Computed values

gas-phase dissociative electron attachment e⁻ + ZnH(SiMe3) → ZnH + SiMe3⁻ by r2SCAN-D4//ωB97X-D3(BJ) (remark: not checked against measurements) -> thermochemical threshold energy at 0 K 2.00 eV
gas-phase dissociative ionization e⁻ + SiH2Et → SiHEt⁺ + H + 2 e⁻ by ωB97M-V//ωB97X-D3(BJ) (remark: not checked against measurements) -> thermochemical threshold energy at 0 K 10.81 eV